r2SCAN+rVV10 run on a single Cu adatom at a close-packed step, with Mn in every second site of its edge, of Cu(100) (remark: this method missed its lab check on barriers; the added element's arrangement is assumed) finished: upper-terrace diffusion barrier (hopping) = 0.638 eV, ledge diffusion barrier, hopping at the foot of the step = 0.461 eV, activation energy for hopping down over the step edge, starting at the upper edge = 0.825 eV, excess energy of the hop-down transition state over the terrace-hop transition state = 0.248 eV, step-descent barrier by exchange, from the upper step edge = 0.452 eV, EES (exchange), descent saddle relative to terrace saddle = -0.124 eV
RPBE run on Rh/Rh(111), single adatom at a B-type step with alternating Rh and Co edge atoms (remark: the same calculation in r2SCAN+rVV10 missed its lab check on barriers; the added element's arrangement is assumed) finished: upper-terrace diffusion barrier (hopping) = 0.174 eV, ledge diffusion barrier, hopping at the foot of the step = 0.549 eV, activation energy for hopping down over the step edge, starting at the upper edge = 0.470 eV, excess energy of the hop-down transition state over the terrace-hop transition state = 0.164 eV, step-descent barrier by exchange, from the upper step edge = 0.165 eV, EES (exchange), descent saddle relative to terrace saddle = -0.141 eV